- Heusler YCu$_2$In, (110) surface plane, 9.2 Å thick film: HISS (remark: doubtful: the cells may differ in a second way, such as a distortion that only some of them made, so their differences needn't come from the stated change) DOS within ~0.2 eV of E$_F$ 0.359 states/eV per atom
- ordered CaCu$_2$Si$_{0.5}$Ge$_{0.5}$ (space group P$\bar{3}$m1), (10$\bar{1}$0) surface plane, 3.5 Å thick film: DFT-r2SCAN DOS within ~0.2 eV of E$_F$ 0.392 states/eV per atom
- Ti4GeC2Bi (space group P-6m2), neutral Bi-on-Ti antisite (site 2 of 2), 32-atom cell, from the pure elements: DFT-r2SCAN formation energy E$_f$ 6.0 eV
- TaIrCu$_3$Ni (space group R3m): LAK (remark: doubtful: it includes the strain energy of another functional's geometry) energy of mixing ΔE$_{mix}$ (reference states: TaIrCu$_4$ and TaIrNi$_4$, both in space group F$\bar{4}$3m) 21.84 meV per atom